Computed values

Q: What does r2SCAN give for Al0.67Sc0.33N in the flat-layer P6_3/mmc-type hexagonal structure (planarity imposed), with Mg on 4.17% and Si on 4.17% of cation sites (cell and ions relaxed to zero stress, single Al28Sc16Si2Mg2N48 SQS cell) (remark: not checked against measurements)?
A: The energy difference from the wurtzite phase, E − E_wurtzite is 84.7 meV per formula unit.

Task: estimate the r2SCAN+rVV10 result for the Mn interstitial in cristobalite-like GeSe2 in I-42d (remark: a lower state may be missing).
Answer: local magnetic moment on the Mn atom in charge state -2, within its PAW sphere 4.24 μB and local magnetic moment on the Mn atom in charge state -3, within its PAW sphere 3.97 μB

Task: estimate the TASK on r2SCAN geometries result for α-Ga2O3 (R-3c) with Nb on 6.25% of the Ga sites (2.6×10²¹ cm⁻³) (periodic array of neutral dopants, at the undoped r2SCAN lattice, no spin-orbit coupling) (remark: not checked against measurements).
Answer: percentage contribution of niobium to the conduction band minimum (CBM) 0.9 % and conduction band edge spin splitting (minority minus majority) 0.071 eV

Task: estimate the ωB97M-V//ωB97X-D3(BJ) result for the gas-phase dissociative ionization e⁻ + AsH(OiPr)2 → AsH(OiPr)⁺ + OiPr + 2 e⁻ (remark: not checked against measurements).
Answer: Eth (thermochemical, 0 K) 10.80 eV

Task: estimate the ωB97X-D3(BJ) result for the transition state for the protolysis reaction HfCl4 + CH3C(O)OH → Hf(CH3C(O)O)Cl3 + HCl in the gas phase (singlet reaction channel).
Answer: d(H–Cl) of the forming bond 1.48 Å and Mayer bond order (MBO) of the H–Cl bond being formed 0.60

Q: What does RPBE on r2SCAN geometries give for one impact of a neutral 50 eV Ar atom on Si(100)-(2×1), with one Cl on each dimer atom (incident at 30° from the normal, on a line that passes 1.64 Å from Cl 1.9 Å above the top and 1.67 Å from Si at the top, slab at 0 K, at the moment of the greatest force on the projectile) (remark: not checked against measurements; one trajectory, not a mean)?
A: The system potential energy measured from that of the unperturbed target and the free projectile is 23.62 eV.

Q: What does r2SCAN+rVV10 give for a rearranged form of bare monoclinic ZrO2(001), after adsorbing 0.9 HCl per nm² (1.07 nm² cell) (remark: from a provisional projection)?
A: The baseline mean ICOHP per surviving Zr–O back bond, prior to modification, surface Zr that goes on to bond 1 added Cl is -4.78 eV and the average Zr-O back-bond ICOHP after surface modification (unbroken bonds, surface Zr with 1 added Cl) is -4.35 eV.

Q: What does PBEsol give for ZrO2 + 6.25 at.% Mg (cation basis), orthorhombic Pbca, antipolar, with 3.12% of O sites empty to balance the dopant charge (+2% biaxial strain relative to the polar phase's (001) plane, lowest-energy orientation for this phase, one Zr30Mg2O62 SQS cell) (remark: not checked against measurements)?
A: The energy above the polar Pca2_1 film is -15.6 meV per formula unit.